{"formula": "NbVCN", "sg": "P3m1, trigonal", "xc": "PBEsol", "elastic tensor component C13 [GPa]": 173.6, "elastic tensor component C33 [GPa]": 653.2, "elastic tensor component C44 [GPa]": 107.6, "direction-averaged Drude plasma frequency [eV]": 4.526, "intraband plasma frequency ωp (E ∥ ab) [eV]": 4.501, "intraband plasma energy for polarisation parallel to the c axis [eV]": 4.576}
{"formula": "ordered In₀.₅Sc₀.₅N", "sg": "P4̄m2, tetragonal", "xc": "revPBE", "elastic tensor component C13 [GPa]": 103.7, "elastic tensor component C33 [GPa]": 151.1, "elastic tensor component C44 [GPa]": 60.10, "polycrystalline Poisson's ratio ν (Hill average)": 0.341, "polycrystalline P-wave velocity [km s⁻¹]": 6.004, "polycrystalline transverse sound velocity [km s⁻¹]": 2.946}
{"formula": "GaAl₂P₂As", "sg": "I4̄m2, tetragonal", "xc": "PBEsol", "elastic tensor component C13 [GPa]": 60.08, "elastic tensor component C33 [GPa]": 123.4, "elastic tensor component C44 [GPa]": 57.99, "polycrystalline Poisson's ratio ν (Hill average)": 0.264, "theoretical Vickers hardness (Hv, empirical model) [GPa]": 6.843, "polycrystalline P-wave velocity [km s⁻¹]": 6.436}
{"formula": "AlPSe4", "sg": "I-4", "xc": "vdW-DF-C09", "elastic tensor component C13 [GPa]": 28.11, "elastic tensor component C33 [GPa]": 42.05, "elastic tensor component C44 [GPa]": 30.05, "polycrystalline Poisson's ratio ν (Hill average)": 0.263, "polycrystalline P-wave velocity [km s⁻¹]": 3.564, "polycrystalline transverse sound velocity [km s⁻¹]": 2.023}
{"formula": "MoTiN", "sg": "R3m, rhombohedral", "xc": "PBEsol", "elastic tensor component C13 [GPa]": 173.8, "elastic tensor component C33 [GPa]": 436.4, "elastic tensor component C44 [GPa]": 18.41, "direction-averaged Drude plasma frequency [eV]": 4.276, "intraband plasma frequency ωp (E ∥ ab) [eV]": 4.340, "intraband plasma energy for polarisation parallel to the c axis [eV]": 4.144}
{"formula": "CuIr", "sg": "P6̄m2, hexagonal", "xc": "r²SCAN", "elastic tensor component C13 [GPa]": 154.9, "elastic tensor component C33 [GPa]": 384.6, "elastic tensor component C44 [GPa]": 59.91, "direction-averaged Drude plasma frequency [eV]": 6.097, "intraband plasma frequency ωp (E ∥ ab) [eV]": 6.856, "intraband plasma energy for polarisation parallel to the c axis [eV]": 4.184}
{"formula": "AlBaGeH", "sg": "P3m1, trigonal", "case": "(0001) in-plane biaxial strain of +2%", "xc": "PBEsol", "elastic tensor component C13 [GPa]": 22.39, "elastic tensor component C33 [GPa]": 56.19, "elastic tensor component C44 [GPa]": 42.40, "E(ε) − E(0) [meV per atom]": 6.593, "mean in-plane stress σ∥ (positive = tensile) [GPa]": 2.529, "polycrystalline Poisson's ratio ν (Hill average)": 0.166}
{"formula": "ordered AlP₀.₅As₀.₅", "sg": "R3̄m, rhombohedral", "xc": "PBEsol", "elastic tensor component C13 [GPa]": 70.83, "elastic tensor component C33 [GPa]": 151.1, "elastic tensor component C44 [GPa]": 58.11, "polycrystalline Poisson's ratio ν (Hill average)": 0.286, "polycrystalline P-wave velocity [km s⁻¹]": 6.481, "polycrystalline transverse sound velocity [km s⁻¹]": 3.548}